Formula	Symmetry	System	Theory	Remark	Result
SnSiO4	Pmn21	(100) surface, 8.9 Å film	DFT-PBEsol	-	mean distance to the nearest neighbour 1.813 Å; distance between the film's outermost nuclei 8.242 Å; shortest distance between two atoms 1.643 Å
rocksalt AlN	-	(1 1 0)-oriented surface, slab thickness = 11.5 Å	DFT-PBEsol	-	mean distance to the nearest neighbour 1.963 Å; distance between the film's outermost nuclei 9.938 Å; shortest distance between two atoms 1.927 Å
TaTi	Pm-3m	(1 1 0)-oriented surface, slab thickness = 11.6 Å	DFT-PBE	-	mean distance to the nearest neighbour 2.738 Å; distance between the film's outermost nuclei 9.209 Å; shortest distance between two atoms 2.691 Å
arsenolamprite (As)	-	2D slab, layer count 1	r²SCAN+D3(BJ)	-	mean distance to the nearest neighbour 2.466 Å; height between the outermost atoms 2.365 Å; lattice constant a 3.626 Å; lattice constant b 4.744 Å
MoAs2	I4/mmm	(1 0 0)-oriented surface, slab thickness = 8.4 Å	DFT-PBEsol	-	mean distance to the nearest neighbour 2.623 Å; distance between the film's outermost nuclei 6.831 Å; shortest distance between two atoms 2.519 Å
MnSb4	C2/m	(1 1 0)-oriented surface, slab thickness = 11.8 Å	DFT-PBE	-	mean distance to the nearest neighbour 2.676 Å; distance between the film's outermost nuclei 11.24 Å; shortest distance between two atoms 2.610 Å
Hf2CoNi3Si4	Cm	(0 1 0)-oriented surface, slab thickness = 7.4 Å	DFT-PBEsol	doubtful: the cells may differ in a second way, such as a distortion that only some of them made, so their differences needn't come from the stated change	mean distance to the nearest neighbour 2.305 Å; distance between the film's outermost nuclei 6.056 Å; shortest distance between two atoms 2.176 Å
Ta2W2Mo	Fmm2	(010) surface, 9.1 Å film	DFT-PBEsol	-	mean distance to the nearest neighbour 2.713 Å; distance between the film's outermost nuclei 6.908 Å; shortest distance between two atoms 2.688 Å